| compound | symmetry | system | theory | atomic volume [Å^3/atom] |
|---|---|---|---|---|
| CaNi3SiGe3O12 | R-3 | - | PET-OMat-S (machine-learned potential) | 9.6 |
| Ir2CoPdSi2 | #156 | ε_biax = -1% in the (0001) plane | r²SCAN | 13.1 |
| ordered Ag2Te0.5S2.5 | #87 | pressure: 2.5 GPa | CHGNet 0.3.0 (machine-learned potential) | 19.3 |
| Si3GeSn2 | #156 | - | r²SCAN | 25.0 |
| ordered Al0.8Ga0.2As | #82 | - | r²SCAN | 22.9 |
| In4AlN4As | #160 | uniaxial strain ∥ [0001]: -2.4% | PET-OMat-S (machine-learned potential) | 16.8 |
| ZrNbSiGe | Pmmm | -1% biaxial strain in the (100) plane | PET-OMat-S (machine-learned potential) | 17.5 |
| Mo2IrCu2Pt3 | #25 | - | r²SCAN | 14.4 |
| Zr2FeNi9 | #123 | - | r²SCAN | 12.2 |
| TiAl7 | #225 | - | SevenNet-l3i5 (machine-learned potential) | 16.1 |
| Mg2Ni2Si3 | #12 | pressure: 8 GPa | GGA-PBEsol | 13.1 |
| ZrCu4Mg | #216 | - | PET-OMat-S (machine-learned potential) | 14.6 |
| Sc4PtNi2Al | #166 | - | SG4 | 16.9 |
| MgCdCu3Ga | #186 | - | PET-OMAD-S (machine-learned potential) | 14.4 |
| MnGeCl4 | #12 | - | rVV10 | 24.4 |
| InSbTe2 | P4/mmm | - | PET-OMAD-S (machine-learned potential) | 29.7 |